First-principles data

According to r²SCAN, Gd₃BiO₇ (#2) (T/K = 600) has a median mean free path of heat-carrying phonons of 24 nm, a median velocity of the phonons responsible for heat conduction of 2.7 km s⁻¹ and a median heat-carrier lifetime of 6.8 ps.
According to r²SCAN, CuGa₃As₂Se₂ (#115) (T/K = 600) has a median mean free path of heat-carrying phonons of 67 nm, a median velocity of the phonons responsible for heat conduction of 2.3 km s⁻¹ and a median heat-carrier lifetime of 26 ps.
At the r²SCAN level, spinel CdCr₂S₄ (#227) (T/K = 300) shows a median mean free path of heat-carrying phonons of 120 nm, a median velocity of the phonons responsible for heat conduction of 2.7 km s⁻¹ and a median heat-carrier lifetime of 41 ps.
According to r²SCAN, NdZnSbO (#129) (T/K = 300) has a median mean free path of heat-carrying phonons of 12 nm, a median velocity of the phonons responsible for heat conduction of 2.0 km s⁻¹ and a median heat-carrier lifetime of 6.9 ps.
At the r2SCAN+U level, CaFe₂Si₄O₁₂ (#5) (T/K = 300) shows a median mean free path of heat-carrying phonons of 34 nm, a median velocity of the phonons responsible for heat conduction of 3.9 km s⁻¹ and a median heat-carrier lifetime of 7.6 ps.
At the r²SCAN level, Al₂(CN₂)₃ (#167) (T/K = 600) shows a median mean free path of heat-carrying phonons of 10 nm, a median velocity of the phonons responsible for heat conduction of 4.2 km s⁻¹ and a median heat-carrier lifetime of 2.0 ps.
At the r²SCAN level, Lu4Hf3O12 (P-1) (at 300 K) shows a median mean free path of heat-carrying phonons of 64 nm, a median velocity of the phonons responsible for heat conduction of 2.7 km s⁻¹ and a median heat-carrier lifetime of 19 ps.
According to r²SCAN, ZnBeO₂ (#122) (T/K = 300) has a median mean free path of heat-carrying phonons of 150 nm, a median velocity of the phonons responsible for heat conduction of 4.1 km s⁻¹ and a median heat-carrier lifetime of 34 ps.
At the r2SCAN+rVV10 level, Mg₂Ga₂Se₂S₃ (#164) (T/K = 300) shows a median mean free path of heat-carrying phonons of 45 nm, a median velocity of the phonons responsible for heat conduction of 2.5 km s⁻¹ and a median heat-carrier lifetime of 19 ps.
At the r²SCAN level, Zn3N2 (Ia-3) (at 300 K) shows a median mean free path of heat-carrying phonons of 36 nm, a median velocity of the phonons responsible for heat conduction of 2.7 km s⁻¹ and a median heat-carrier lifetime of 7.9 ps.
According to r2SCAN+U, GeVO₄ (#109) (T/K = 600) has a median mean free path of heat-carrying phonons of 16 nm, a median velocity of the phonons responsible for heat conduction of 4.4 km s⁻¹ and a median heat-carrier lifetime of 3.4 ps.
At the r²SCAN level, BaZrSi₂O₇ (#14) (T/K = 600) shows a median mean free path of heat-carrying phonons of 25 nm, a median velocity of the phonons responsible for heat conduction of 2.8 km s⁻¹ and a median heat-carrier lifetime of 6.5 ps.
At the r2SCAN+rVV10 level, YPSe3S (P-1) (at 300 K) shows a median mean free path of heat-carrying phonons of 28 nm, a median velocity of the phonons responsible for heat conduction of 1.7 km s⁻¹ and a median heat-carrier lifetime of 15 ps.
At the r2SCAN+rVV10 level, ordered Ba₀.₂Ca₀.₈Te (#12) (T/K = 600) shows a median mean free path of heat-carrying phonons of 18 nm, a median velocity of the phonons responsible for heat conduction of 1.9 km s⁻¹ and a median heat-carrier lifetime of 8.5 ps.
According to r²SCAN, ZnCN2 (R-3m) (at 300 K) has a median mean free path of heat-carrying phonons of 13 nm, a median velocity of the phonons responsible for heat conduction of 4.1 km s⁻¹ and a median heat-carrier lifetime of 3.0 ps.
According to r2SCAN+rVV10, Ca₃AsCl₃ (#221) (T/K = 600) has a median mean free path of heat-carrying phonons of 8.1 nm, a median velocity of the phonons responsible for heat conduction of 2.7 km s⁻¹ and a median heat-carrier lifetime of 2.9 ps.